First-principles data

Within hybrid DFT (HSE06), the (0 1 0) orthorhombic Sn<sub>3</sub>Si<sub>6</sub>C surface in Imm2, No. 44 (3.9 Å slab) is found to have an E<sub>vac</sub> − E<sub>VBM</sub> of 4.87 eV.
Within TM, the (0 1 0) monoclinic ordered CdS<sub>0.2</sub>Se<sub>0.2</sub>Te<sub>0.6</sub> surface in Cm, No. 8 (6.7 Å slab) is found to have an E<sub>vac</sub> − E<sub>VBM</sub> of 5.50 eV.
Within TM, the (010) surface of LaAlO3 in C2/c (9.8 Å film) is found to have an E<sub>vac</sub> − E<sub>VBM</sub> of 5.27 eV.
Within PBEsol+D3(BJ), the (11-20) rhombohedral ordered Cd<sub>0.6</sub>Hg<sub>0.4</sub>Se<sub>0.2</sub>Te<sub>0.8</sub> surface in R3m, No. 160 (9.1 Å slab) is found to have an E<sub>vac</sub> − E<sub>VBM</sub> of 5.26 eV.
The (100) surface of BaCuPS4 in I-4 (10.1 Å film) was studied in AM05, where its E<sub>vac</sub> − E<sub>VBM</sub> equals 4.86 eV.
the (11-20) rhombohedral InBP<sub>2</sub> surface in R3m, No. 160 (9.1 Å slab) was studied in DFT (r2SCAN), where its E<sub>vac</sub> − E<sub>VBM</sub> equals 5.04 eV.
Within optB86b-vdW, the (11-20) trigonal Ca<sub>2</sub>SnTe<sub>3</sub> surface in P-3m1, No. 164 (13.4 Å slab) is found to have an E<sub>vac</sub> − E<sub>VBM</sub> of 4.47 eV.
the (11-20) rhombohedral CaZnPH surface in R-3m, No. 166 (8.0 Å slab) was studied in DFT (r2SCAN), where its E<sub>vac</sub> − E<sub>VBM</sub> equals 4.21 eV.
the (1 0 0) orthorhombic LaSeCl surface in Pnma, No. 62 (18.8 Å slab) was studied in hybrid DFT (HSE06), where its E<sub>vac</sub> − E<sub>VBM</sub> equals 6.33 eV.
the (0 1 0) monoclinic NbVO<sub>5</sub> surface in P2<sub>1</sub>/m, No. 11 (7.4 Å slab) was studied in DFT (r2SCAN), where its E<sub>vac</sub> − E<sub>VBM</sub> equals 7.15 eV.
A neutral sulfur antisite on the selenium site (SSe) (site 3 of 4) in a sheet of ordered Sn<sub>0.75</sub>Ge<sub>0.25</sub>SSe (periodic cell with 36 atoms) was studied in DFT (r2SCAN), where its E<sub>vac</sub> − E<sub>VBM</sub> equals 6.33 eV.
The (110) surface of Ge2STe in P21/m (13.1 Å film) was studied in DFT (PBEsol), where its E<sub>vac</sub> − E<sub>VBM</sub> equals 4.87 eV.